First-principles data

Calculations on Fe-site Co in Ca₂FeSbO₆ (P2₁/c, #14) (1 out of 4) with PBEsol (remark: not the ground state) yield a ΔE_sub of 1.47 eV. Calculations on the TiNi₃Al₄ (100) surface (I4/mmm, #139) (9.7 Å thick film) with HSE06 yield a magnetic moment per atom of 0.28 Bohr magnetons per atom. With r2SCAN, we obtain for Sn-site Mn in Ca₆Sn₂O (Fm-3m, #225) (1 out of 8) (remark: doubtful: the moment doesn't fit the electron count, so bands are partly filled on this k-mesh) a M_tot per cell of 5.5 μB and a maximum atom-resolved spin moment of 5.140 μB. Calculations on the (100) surface of LaIr2Ga2 (P4/nmm) (8.5 Å film) with r2SCAN yield a surface energy of 1.47 J/m2. With HSE06, we obtain for IrGeSe (P21) (remark: doubtful: it includes the strain energy of another functional's geometry) a ΔHf of -0.55 eV/atom. With HSE06, we obtain for the CuAsSe₂ (100) surface (Pna2₁, #33) (3.8 Å thick film) a theoretical minimum vertical band gap of 1.560 eV. Calculations on the Ga₅PAs₃Sb (010) surface (Cm, #8) (6.0 Å thick film) with PBEsol yield a surface energy of 0.70 J/m2. Calculations on the titanium monotelluride (110) surface (Pnma, #62) (9.7 Å thick film) with LDA yield a work function φ of 4.38 eV. With HSE06, we obtain for the CdIn₂GeAs₄ (100) surface (I-42m, #121) (6.0 Å thick film) an electron affinity χ of 4.19 eV. Calculations on the Sc₂NbZn (110) surface (P4/mmm, #123) (6.5 Å thick film) with r2SCAN yield a theoretical bandgap energy of 0.00 eV. With PBEsol, we obtain for a (110) film of Fe5WSi4 (about 8 Å thick (on the ordered crystal's own axes), with Os for the outermost Fe) a work function φ of 4.96 eV. Calculations on Cs2GeBrCl4I (I4mm) with r2SCAN yield an incompressibility of 12 GPa. With PBEsol, we obtain for neutral antisite Pt on the Ca sublattice in CaPt₂Ga₂ (P4/nmm, #129) (30 atoms per supercell, pure elements as reference) an E_form of 2.90 eV. With r2SCAN, we obtain for Sn substituting for Al in Pd2CuAl4 (P4/mmm) (1 in 16) a lattice parameter a of 4.235 Å, a unit-cell edge length c of 6.003 Å, an average distance from the dopant site to its 12 nearest neighbors of 2.875 Å and an atomic volume change ΔΩ/Ω0 of 1.837 %. Calculations on BaBi2F12 (P-1) with DSH yield a theoretical electronic gap between occupied and empty levels of 8.018 eV. With LDA, we obtain for a nanosheet of Bi₂SbGaTe₆ (Pm, #6) (thickness 1 layer) (remark: doubtful) an electron affinity χ of 4.87 eV.